When tetragonal ordered AlSb0.5P0.5 (space group I-42d, tetragonal) is calculated with HSE06 with spin-orbit coupling, the overall single-axis fraction of the VBM spin texture (HSE06) is 50 %, the CBM spin splitting (HSE06) is 0.000 meV, the linear-in-k spin-splitting parameter of the conduction band edge from HSE06 is 0.01 eV Å, the Rashba contribution to the spin texture at the conduction band edge (HSE06) is 0.00 %, the valley splitting Δv of the valence band edge at the HSE06 level is 0.000 meV and the Eg^dir − Eg (HSE06+SOC) is 0.00 eV.